## Y3Rh2PtIn3 [P-62m]
r2SCAN results
reflectivity (450 nm): 53 %
reflectivity (550 nm): 47 %
reflectivity (633 nm): 42 %
reflectivity (650 nm): 44 %

## RuInSn2 [Cmcm]
r2SCAN results
reflectivity (450 nm): 51 %
reflectivity (550 nm): 51 %
reflectivity (633 nm): 49 %
reflectivity (650 nm): 49 %

## Ca2Cu4GaSn3 [P-4m2]
r2SCAN results
reflectivity (450 nm): 41 %
reflectivity (550 nm): 57 %
reflectivity (633 nm): 67 %
reflectivity (650 nm): 68 %

## Sb2Se [P2/m]
r²SCAN+rVV10 results
reflectivity (450 nm): 78 %
reflectivity (550 nm): 75 %
reflectivity (633 nm): 72 %
reflectivity (650 nm): 72 %

## Nb7Rh [R-3m]
r2SCAN results
reflectivity (450 nm): 59 %
reflectivity (550 nm): 65 %
reflectivity (633 nm): 68 %
reflectivity (650 nm): 68 %

## Ca2Au2Sn3 [C2/m]
r2SCAN results
reflectivity (450 nm): 58 %
reflectivity (550 nm): 60 %
reflectivity (633 nm): 62 %
reflectivity (650 nm): 62 %

## La5AuIn2 [Pbam]
r2SCAN results
reflectivity (450 nm): 53 %
reflectivity (550 nm): 58 %
reflectivity (633 nm): 61 %
reflectivity (650 nm): 61 %

## MgZr4In [Cmmm]
r2SCAN results
reflectivity (450 nm): 53 %
reflectivity (550 nm): 55 %
reflectivity (633 nm): 55 %
reflectivity (650 nm): 56 %

## UMn2 [Fd-3m]
r2SCAN results
reflectivity (450 nm): 58 %
reflectivity (550 nm): 60 %
reflectivity (633 nm): 65 %
reflectivity (650 nm): 66 %

## PrFe2Ge2 [I4/mmm]
r2SCAN results
reflectivity (450 nm): 39 %
reflectivity (550 nm): 44 %
reflectivity (633 nm): 47 %
reflectivity (650 nm): 48 %

## Ca2NiZn4Ga3 [P-4m2]
r2SCAN results
reflectivity (450 nm): 58 %
reflectivity (550 nm): 60 %
reflectivity (633 nm): 59 %
reflectivity (650 nm): 61 %

## Mg5Au2 [C2/c]
r2SCAN results
reflectivity (450 nm): 78 %
reflectivity (550 nm): 77 %
reflectivity (633 nm): 81 %
reflectivity (650 nm): 81 %